First-principles data

DFT-r2SCAN predicts that RbNaH2O2 (space group Pm) (ε_biax = +3% in the (001) plane) has a volume of 16.9 Å³/atom.